Calculated properties

Formula  Symmetry  System  Method  Result
CaTiP2O8  C2/m, no. 12  +1.2% biaxial strain in the (100) plane  GLLB-SC  theoretical band gap 4.55 eV
Li2CP2  I4/mmm, no. 139  -  AM05  hole mass (harmonic mean over directions) 0.312 m_e